DFT results

Ni4CaGe2 [I4/mcm] was studied in r2SCAN, where its heat of formation equals -0.39 eV per atom.

Bi4Se [R-3m] was studied in r2SCAN+D4, where its heat of formation equals -0.13 eV per atom.

PtNaAsS2 [P21] was studied in r2SCAN+rVV10, where its heat of formation equals -0.76 eV per atom.

Within HSE06, HgLi2GeO4 [I-42m] is found to have a heat of formation of -1.58 eV per atom.

Within r2SCAN+rVV10, HgAg2GeTe3Se [Cm] is found to have a heat of formation of -0.12 eV per atom.

CuPt2O6 [Pnnm] was studied in r2SCAN, where its heat of formation equals -0.57 eV per atom.

LuGaAs2 [P3m1] was studied in r2SCAN+rVV10, where its heat of formation equals -0.79 eV per atom.

Within r2SCAN, Al9Mg7Sr2BaCsN16 [P1] is found to have a heat of formation of -1.19 eV per atom.

HfBa3O5 [P4/nmm] was studied in r2SCAN, where its heat of formation equals -3.14 eV per atom.

Within r2SCAN0, VCa16Cs15I16Br32 [Cm] is found to have a heat of formation of -2.16 eV per atom.

AgRh2Se4 [C2/m] was studied in r2SCAN+rVV10, where its heat of formation equals -0.43 eV per atom.

Within r2SCAN, Ti3KN4 [P3m1] is found to have a heat of formation of -1.51 eV per atom.

Within r2SCAN, WTaC2 [P63/mmc] is found to have a heat of formation of -0.24 eV per atom.

PdMg2O4 [Cm] was studied in r2SCAN, where its heat of formation equals -1.94 eV per atom.

Within r2SCAN, Zn4CuNi2 [I4/mmm] is found to have a heat of formation of -0.17 eV per atom.

Within r2SCAN+rVV10, Bi3Se2S2 [C2/m] is found to have a heat of formation of -0.29 eV per atom.

Within r2SCAN, BaSr3Ga2Nb2O12 [P42/mcm] is found to have a heat of formation of -2.96 eV per atom.

Within r2SCAN, HfGe [P21/m] is found to have a heat of formation of -0.68 eV per atom.

Within r2SCAN+D4, BiOI [R-3m] is found to have a heat of formation of -0.96 eV per atom.

Within r2SCAN, In2Ni2O7 [Imma] is found to have a heat of formation of -1.29 eV per atom.

AlHgPSe [Pca21] was studied in r2SCAN+rVV10, where its heat of formation equals -0.51 eV per atom.

Within r2SCAN+rVV10, K3AlTe3 [P21/c] is found to have a heat of formation of -1.12 eV per atom.

Rb2SiTe3 [C2/m] was studied in r2SCAN+rVV10, where its heat of formation equals -0.79 eV per atom.

Within r2SCAN+rVV10, InSb3O14P2 [R-3m] is found to have a heat of formation of -1.91 eV per atom.